Calculated properties

* cubic boron nitride, carbon at the nitrogen position adjacent to magnesium at the boron position (C_N–Mg_B), charge +1, spin 1/2, about C1 symmetry, nucleus: N with 4 B at 1.55 to 1.58 Å, 2.39 Å from the atom with the most spin: DD-PBE0 on HSE06 geometries (remark: probably depends on the cell's size) a_iso(¹⁴N) 4.20 MHz, dipolar hyperfine coupling T of ¹⁴N (A∥ = A_iso + 2T) 3.66 MHz, CQ(¹⁴N) 0.46 MHz, spin-up minus spin-down electron count in the atom's Voronoi cell 0.057 electrons
* pristine Rh(111), ordered monolayer of the alkyne C10H18 (R-C≡CH → RCC* + ½ H2, R = octyl): r2SCAN+rVV10 on rev-vdW-DF2 geometries (remark: this kind of calculation missed its lab check) SAM packing density with the lowest energy per adsorbate (4.02 vs 4.6 vs 5.36) 4.02 molecules/nm²
* zinc-blende CdTe [F-43m], Re on Cd's site, net spin 4 μB at charge +1 and 5 μB at charge 0, in a metastable form at charge +1: DD-r2SCAN + one-dimensional multiphonon theory with HSE06 coupling (remark: from an extrapolated curve; such values missed their lab check badly, and real capture can be far faster) direct NMP hole capture cross section, 300 K, charge state 0 2.1e-17 cm²
* 4-atom Co cluster supported on α-cristobalite SiO2(101) with a single-silanol density of 4.9 nm⁻², lowest-energy isomer identified, without surface reaction: PBEsol (remark: the same calculation in r2SCAN+rVV10 missed its lab check; rests on an intact structure that is metastable against reacting with the surface) binding energy per atom relative to isolated adatoms (positive = bound) 2.16 eV, E_form per atom (vs. bulk metal) 2.85 eV, binding energy per atom relative to free atoms (positive = bound) 2.97 eV, E_frag (2 + 2 atoms, fragments adsorbed) 2.84 eV